Computed values

compound	space group	case	method	remark	result
short-circuited RhAl(110)/wurtzite GaN(0001)/RhAl(110) capacitor	-	film thickness 8 cation planes, CsCl-type RhAl electrodes strained to the film, sharp interfaces, single domain, plane index increasing in the direction of P	r2SCAN+rVV10	not checked against measurements; the electrode is strained by up to 7.4%	average cation charge from Bader analysis in cation layer 1 1.59 e; average cation charge from Bader analysis in cation layer 2 1.62 e; average cation charge from Bader analysis in cation layer 3 1.62 e; average cation charge from Bader analysis in cation layer 4 1.62 e; average cation charge from Bader analysis in cation layer 5 1.62 e; average cation charge from Bader analysis in cation layer 6 1.62 e
gas-phase reaction Mo(NMe2)5 → MoH(NMe2)4 + MeN=CH2	-	-	PBE0-D3(BJ)	-	modulus of the imaginary harmonic frequency of the transition structure 132 cm-1; d(C-H) of the breaking bond in the transition state 2.012 angstrom; d(Mo-N) of the breaking bond in the transition state 2.520 angstrom; forming Mo-H bond length in the transition state 1.785 angstrom
F on O's site in amorphous InGaZnO4 of low density (5.53 g/cm³)	-	at an O site originally bonded to Zn at 1.82 Å, Ga at 1.90 Å, In at 2.21 Å, In at 2.49 Å, Fermi level at the conduction band minimum, against ½F2 and ½O2	HSE06 (relaxed in HSE06)	a learned potential made the glass; not checked against measurements; one site in one model	defect formation energy E^f[X^q] for q = +1 0.02 eV
Co(0001) (clean surface)	-	full inhibitor layer of aniline (bound by aniline → C6H6N* + ½ H2), lateral cell area 1.47 nm², 2.0 molecules per square nanometre	r2SCAN+rVV10	-	diameter of the largest gap after removing the most weakly bound molecule 7.0 angstrom; van der Waals footprint of the molecules as a fraction of the surface area 0.78; maximum pinhole diameter 2.1 angstrom; mean height of the topmost atoms of the molecules above the surface 2.6 angstrom
a-Si3N4 slab terminated by NH2 (4.3 nm⁻²) and NH (4.3 nm⁻²)	-	(1,3-cyclohexadiene)(p-cymene)ruthenium adsorbed on a full inhibitor layer of acetic acid (bound by AcOH + NH2* → C2H3O2* + NH3; 4.3 per nm²), less one molecule per cell,, cell footprint 1.16 nm²	transition-state theory on rev-vdW-DF2//r2SCAN+rVV10	not checked against measurements; one patch of a glass that a learned potential made; the slab has a lower form; with estimated vibrations	Arrhenius E_des for intact molecular desorption at 250 °C 0.76 eV; common logarithm of k_des in s⁻¹ for the molecularly adsorbed species leaving intact at 150 °C 9.8; common logarithm of k_des in s⁻¹ for the molecularly adsorbed species leaving intact at 250 °C 11.6; common logarithm of k_des in s⁻¹ for the molecularly adsorbed species leaving intact at 350 °C 12.7
amorphous WSi2 with one added Al atom	-	largest interstitial voids as initial sites, relaxed, arithmetic mean over sites	DFT (r2SCAN)	this method missed its lab check; a learned potential made the glass; other atoms move most in some hops; a lower path may be missing; single hops understate the barrier to diffusion	min Em (single hop) 1.20 eV; solution energy at the easiest hop's saddle against bulk Al 1.02 eV
3C-carborundum	-	Bi replacing C, +1 charge state, 1 × 10²⁰ defects per cm³, excluding phonon scattering by free carriers	PBEsol (partly with r2SCAN force constants) + T-matrix and Boltzmann transport	the same calculation in r2SCAN missed its lab check on dopants that give free carriers; the defect's scattering is probably a little low	lattice thermal conductivity at 300 K with a boundary scattering length of 20 nm 27.9 W/(m·K); lattice thermal conductivity at 300 K with a boundary scattering length of 100 nm 59.1 W/(m·K); lattice thermal conductivity at 300 K with a boundary scattering length of 1000 nm 90.3 W/(m·K)
[Fe(C2HO4)(H2O)5]²⁺ complex in water	-	octahedral, sextet, ligand bound by 1 carboxyl O, protonated at carboxyl O; ligand, in any protonation state: oxalate	ωB97M-V/SMD//B3LYP-D4 with no outer waters	-	Fe–O(carboxyl) Wiberg bond index 0.45; lowest Fe–OH2 Wiberg bond index 0.22; largest Wiberg index between iron and any aqua ligand 0.27
the aqueous cleavage of the Si-N bond of Si(OH)3-NHCH3 (a cluster model of SiCN) by water (helped by H3PO4)	-	3 further explicit waters, etchant at 1 mol/L, associative path	ωB97M-V/SMD//B3LYP-D4	this method missed its lab check	electronic energy of the product complex relative to the isolated reactants -163.0 kJ/mol
gas-phase reaction SiH3N(C(CH3)(NCH(CH3)2))(CH(CH3)2) → SiH3N(C(CH3)(NCHCH3))(CH(CH3)2) + CH3	-	-	optB88-vdW//PBE0-D3(BJ)	not checked against measurements	heat of reaction, ΔH, at 298 K 289.5 kJ/mol
gaseous MoCpBr2	-	name: dibromo(cyclopentadienyl)molybdenum	r2SCAN-D4//ωB97X-D3(BJ)	the doublet is spin-contaminated, so the true gap may differ much	ΔEel(quartet → doublet) 0.26 eV
vacancy-compensated Ba-doped Pca2₁ HfO2, Ba on 3.12% of cation sites and vacancies on 1.56% of O sites	-	(111) film, εxx = εyy = +1%, single SQS cell (Hf31BaO63), lowest unconstrained switching pathway found, 32 f.u. switched	DFT (r2SCAN)	not checked against measurements	polarization reversal barrier 57.8 meV per formula unit
a-InGaO (In:Ga = 1:1)	-	O atom (bonded to 1 In and 2 Ga at 1.82 to 2.16 Å), melt-quench model no. 3, without defects	HSE06 on r2SCAN geometries	such values missed their lab check; a learned potential made the glass	C_Q(¹⁷O) 5.40 MHz
scandium-doped tetragonal Hf0.5Zr0.5O2 (space group P42/nmc) with Sc on 12.5% of its cation sites and compensating vacancies on 3.12% of its O sites	-	εxx = εyy = 0% referred to the polar phase's (111) plane, this phase's own lowest-energy orientation, one SQS realization, Hf14Zr14Sc4O62	DFT (r2SCAN)	not checked against measurements	calculated band gap (counting any defect levels) 4.56 eV
wurtzite GaN	P63mc	interstitial Ag, in its lowest form at each charge	DD-r2SCAN	not checked against measurements	relaxation volume at charge +2, Fermi level at the top of the valence band 20.1 Å^3; relaxation volume at charge +2, Fermi level at the bottom of the conduction band 32.2 Å^3; linear strain dependence of the formation energy under in-plane biaxial tension on (001), defect charge +2, Fermi level pinned at the valence band edge -402 meV/%; minimum ∂E_form/∂ε over orientations, uniaxial tension along [100] with lateral relaxation, charge state +2, Fermi level at Ev -139 meV/%; max ∂E_form/∂ε for [100] uniaxial stress, tension positive, maximum taken over orientations, charge state q = +2, εF = VBM -127 meV/%
aluminium	Fm-3m	interstitial H paired with interstitial N, 108-atom host supercell	RPBE on rescaled r2SCAN geometries	not checked against measurements; takes r2SCAN's k-mesh correction, which is too large for this functional	E_bind for the most energetically favourable geometry found (positive if bound) 0.118 eV
the gas-phase reaction [AlH2(OiPr)]2 → 2 AlH2(OiPr)	-	-	r2SCAN-D4//PBE0-D3(BJ)	not checked against measurements	ΔH_diss at 298 K 257.8 kJ/mol
gas-phase ligand exchange between InF3 and BH3 to form InHF2 and BH2F	-	-	transition-state theory with Eckart tunneling on CCSD(T)//ωB97X-D3(BJ)	not checked against measurements; in ωB97M-V at 300 °C it's limited by collisions, so only an upper bound; overstated, as the saddle lies below the reactants; its basis overbinds saddles with such heavy atoms, so the barrier is probably too low	log10 k at 100 °C (high-pressure limit, k in cm³ molecule⁻¹ s⁻¹) -9.2; log10 k at 200 °C (high-pressure limit, k in cm³ molecule⁻¹ s⁻¹) -9.2; log10 k at 300 °C (high-pressure limit, k in cm³ molecule⁻¹ s⁻¹) -9.1; log10 k at 400 °C (high-pressure limit, k in cm³ molecule⁻¹ s⁻¹) -9.1
hydroxylated m-ZrO2(-111) with 4.5 bridging OH/nm²	-	reaction Ru(EtCp)2 → Ru(EtCp)* + EtCp* (Ru(EtCp)2 = bis(ethylcyclopentadienyl)ruthenium), cell footprint 1.33 nm²	r2SCAN+rVV10	not checked against measurements	energy change of reaction from isolated reactants to adsorbed products 0.83 eV
SiO2 on Si(111)	-	O atom (bonded to 2 Si at 1.63 to 1.65 Å with an angle of 141°; 4.1 Å from the defect's centre; 0.8 Å into the amorphous SiO2 from the interface) at a Si dangling bond (backed by three Si, a centre of the Pb family) (charge +1; 1.3 Å into the Si from the interface) in a stack	hybrid DFT (HSE06)	one small model of the interface	q_IAO(O) in the ground state -0.90 e
Li single atom on free-standing graphene with a V_C defect whose 3 nearest-neighbour atoms are substituted by N	-	-	rev-vdW-DF2 on r2SCAN+rVV10 geometries	the same calculation in r2SCAN+rVV10 missed its lab check	maximum binding energy over all sites, relative to the free atom (positive = bound) 4.73 eV; saddle-point energy for permeation relative to the free atom -3.57 eV; lowest-energy-site energy with respect to an adatom on the pristine monolayer -3.42 eV; saddle-point energy for permeation through the sheet, relative to an adatom on the pristine sheet -2.26 eV
amorphous SiO2 with 4.1 OH/nm²	-	tetrakis(dimethylamido)hafnium adsorbed on a full inhibitor layer of dichlorodimethylsilane (bound by SiMe2Cl2 + H* → SiC2H6Cl* + HCl; 2.8 per nm²), cell footprint 1.45 nm²	transition-state theory on HSE06-D3(BJ)//r2SCAN+rVV10	not checked against measurements; one patch of a glass that a learned potential made; the slab has a lower form; with estimated vibrations	common logarithm of k_des in s⁻¹ for the molecularly adsorbed species leaving intact at 150 °C 11.5; common logarithm of k_des in s⁻¹ for the molecularly adsorbed species leaving intact at 250 °C 13.0
pristine TiN(100)	-	bis(ethylcyclopentadienyl)ruthenium adsorbed on a full inhibitor layer of hexamethyldisilazane (bound by SiMe3(NHSiMe3) → Si2C6H18N* + ½ H2; 1.7 per nm²), less one molecule per cell,, cell footprint 1.78 nm²	optB88-vdW//r2SCAN+rVV10	not checked against measurements	molecular adsorption energy, E(surface + molecule) − E(surface) − E(molecule) -1.51 eV
Y-doped wurtzite Al0.67Sc0.33N with Y on 8.33% of cation sites	-	(0001) film with εxx = εyy = -1% in the film plane, one Al28Sc16Y4N48 SQS supercell, all dipoles reversed together via the layered hexagonal structure	HSE06 on r2SCAN+rVV10 geometries	-	calculated band gap (at the transition state) 2.20 eV
gaseous In(NMe2)2(OH)	-	-	PBE0-D3(BJ)	-	dipole moment 2.03 D; E(HOMO) -5.82 eV; calculated HOMO-LUMO separation 4.70 eV; zero-point vibrational energy (ZPVE) 459.9 kJ/mol; S°_298 485 J/(mol K); strongest infrared absorption peak, harmonic wavenumber 2959 cm-1
clean Si(100)-p(2×2) with buckled dimers	-	AsH3 adsorbed, cell footprint 1.18 nm²	transition-state theory on r2SCAN+rVV10	-	Arrhenius E_des for intact molecular desorption at 250 °C 0.88 eV; log10 of the attempt frequency for molecular desorption in s⁻¹ at 250 °C 15.5; common logarithm of k_des in s⁻¹ for the molecularly adsorbed species leaving intact at 150 °C 4.9; common logarithm of k_des in s⁻¹ for the molecularly adsorbed species leaving intact at 250 °C 7.0; common logarithm of k_des in s⁻¹ for the molecularly adsorbed species leaving intact at 350 °C 8.3; common logarithm of k_des in s⁻¹ for the molecularly adsorbed species leaving intact at 450 °C 9.3
Rh(EtCp)(chd) adsorbed on Rh(211)	-	chd: 1,3-cyclohexadiene	detailed balance with unit sticking on r2SCAN+rVV10//rev-vdW-DF2	the same calculation in rev-vdW-DF2 missed its lab check on binding energies; the slab's lower magnetic state isn't used	log10 of the rate constant for desorption in s⁻¹ at 200 °C -27.3; log10 of the rate constant for desorption in s⁻¹ at 300 °C -19.2; log10 of the rate constant for desorption in s⁻¹ at 400 °C -13.6
Al2CuMg	Cmcm	-	DFT (r2SCAN)	not checked against measurements	fraction of the Fermi surface area on open sheets 80 %; fraction of the total Fermi surface area in closed hole pockets 20 %
interstitial O2 in a-InGaZnO with In:Ga:Zn = 10:1:1	-	EF = EC, O2 gas reference	DD-PBE0	a learned potential made the glass; not checked against measurements, and a related check on crystals missed; without dispersion	SD of E_f over sites next to voids (q = 0) 0.43 eV; SD of E_f over sites next to voids (q = -1) 0.21 eV; SD of E_f over sites next to voids (q = -2) 0.32 eV
short-circuited Pt(001)/PbTiO3(001)/Pt(001) capacitor with a tetragonal P4mm film	-	25 cation planes thick, ending in TiO2, fcc Pt strained to fit the film, abrupt single-domain model	TASK on r2SCAN+rVV10 geometries	the same calculation in r2SCAN+rVV10 missed its lab check; includes any change in the interface's bonding	ΔφBn on switching P from pointing toward the electrode to pointing away from it 0.52 eV
oxygen vacancy near the a-HfO2/a-Al2O3 interface	-	1.9 Å from interface 2 in a-Al2O3, coordinated by 3 Al and 1 Hf	DFT (r2SCAN)	one site in one model; shallow levels aren't counted; a nearby site is lower; a lower state of another sort isn't counted; a lower structure may be missing	stable defect charge at EF − EV = 0, with EV that of a-HfO2 2 e; defect charge state with the Fermi level at the conduction band edge of amorphous HfO2 0.00 e
a-InGaO (In:Ga = 3:1)	-	O atom (neighbours Ga at 1.90 Å (which has 4 O), In at 2.24 Å (5 O), In at 2.24 Å (6 O), In at 2.30 Å (6 O)), defect-free, melt-quenched sample 2, broadened by 1 eV, energy scale aligned to the experimental peak of ZnO	r2SCAN with half a core hole	such values missed their lab check; a learned potential made the glass	photon energy at which the O K-edge absorption cross section first reaches 0.25 Mb 532.07 eV; absorption-weighted mean photon energy ⟨E⟩ at the O K edge from 528 to 548 eV 538.39 eV; 1st peak energy in O K-XANES (of 2 peaks) 534.5 eV; energy of the 2nd of 2 maxima in the oxygen K-edge X-ray absorption spectrum 538.9 eV